First-principles data

## IrCrPdO₆ in No. 163
r2SCAN results
electrons per atom (filled shells, Pd 4d): 8.0
band centre from the Fermi level (filled shells, Pd 4d): -4.02 eV
electrons per atom (filled shells, Cr 3d): 4.0
band centre from the Fermi level (filled shells, Cr 3d): -3.25 eV
electrons per atom (filled shells, Ir 5d): 6.4
band centre from the Fermi level (filled shells, Ir 5d): -4.58 eV